Simulation summary

Q: What does r2SCAN meta-GGA give for MnCrP2 [Pmc2_1]?
A: The bulk modulus B_0 is 74 GPa.

Task: estimate the r2SCAN+U, by a search for non-collinear orders result for Ni3(AsO4)2 [Cmce].
Answer: total magnetization from a noncollinear calculation 0.00 μB per formula unit

Q: What does derived from AMSET without the carriers' screening of phonons (r2SCAN's bands fitted to HSE06's, with spin-orbit coupling), and from the phonons' Boltzmann equation (r2SCAN) give for CaLiN [Pnma]?
A: The peak p-type ZT at 900 K with the lattice thermal conductivity scaled from 300 K is 0.090.

Q: What does r2SCAN meta-GGA give for Cu2PSe3 [Imm2]?
A: The formation energy per atom is -0.15 eV/atom.

Q: What does linear response in LDA give for Ga4Se3S2 [C2/m]?
A: The largest Stoner product is 0.23.

Q: What does r2SCAN meta-GGA give for Al2CaO4-II (temperature: 300)?
A: The lattice contribution to the thermal conductivity at room temperature, maximized over direction (Boltzmann equation, r2SCAN functional) is 2.92 W/(m K), the four-phonon (4ph) share of scattering among the phonons responsible for heat transport at room temperature from the Peierls–Boltzmann equation in r2SCAN is 11.9 % and the phonon MFP at 50% of cumulative κ_L at room temperature from the Boltzmann transport equation with r2SCAN is 16.3 nm.

Q: What does HSE06 hybrid DFT give for AlSiP [P3m1]?
A: The atomic volume is 20.5 Å³ per atom.

Task: estimate the Boltzmann equation in the hybrid HSE06 result for Cu3BaSe3 [Immm] (temperature: 300, grain: 50).
Answer: mean frequency-normalised phonon linewidth at room temperature from HSE06 Boltzmann transport 6.74 %

Q: What does r2SCAN meta-GGA give for Cr4AlAgSe8 [F-43m]?
A: The bulk modulus B_0 is 76 GPa.

Task: estimate the r2SCAN+rVV10 result for GaMg2CuTe4 [I-42m].
Answer: bulk modulus B_0 46 GPa

Q: What does r2SCAN with independent particles and r2SCANh's gap give for Sn2TiO4 [P4_2/mbc] (gap: own, wavelength: 589, thickness: 500)?
A: The spread of the absorption onset energy E_onset between polarisations is 0.57 eV, the linear absorption coefficient at a wavelength of 589 nm is 1.42 per μm, the theoretical maximum solar cell efficiency for a film 500 nm thick is 19.2 % and the high-frequency dielectric constant ε_∞ in the independent-particle approximation is 6.08.

Task: estimate the Boltzmann equation in r2SCAN result for BiMg2FeO6 [R3].
Answer: relative coherence contribution to the lattice thermal conductivity at room temperature (BTE, r2SCAN) 3.45 % and mean phonon Γ/ω at room temperature (r2SCAN BTE) 1.53 %

Task: estimate the r2SCAN+rVV10 result for ErSiO [R-3m].
Answer: formation energy per atom -2.46 eV/atom

Q: What does r2SCAN meta-GGA give for GaAuSr [Imm2]?
A: The bulk modulus B_0 is 53 GPa.

Q: What does PET-MAD, in a cluster expansion on structures that the potential relaxed and DFT didn't give for Ru3Zr2Y [P4/mmm] (pair: Y Zr)?
A: The critical temperature for disordering predicted by a machine-learned interatomic potential's cluster expansion is 270 K, the temperature for complete loss of chemical long-range order from an MLIP cluster expansion (CE) is 280 K, the proportion of antisites at 1000 K predicted by a cluster expansion of machine learning interatomic potential energies is 66.7 % and the energy of ordering from the cluster expansion of a machine-learned force field is 11 meV atom⁻¹.

Q: What does r2SCAN+rVV10 give for InAuTe2 [I-42m]?
A: The ρ is 7.06 g/cc, the formation energy with respect to competing phases is 8 meV atom⁻¹ and the cohesion energy is 3.14 eV/atom.